formula	case	theory	remark	energy relative to 0.875 perovskite SrTiO3 + 0.125 perovskite SrHfO3 [meV per formula unit]
SrTiO₃ (perovskite, 8 f.u. cell, 1 Hf in place of Ti)	at zero stress	PBEsol	not checked against measurements	35.0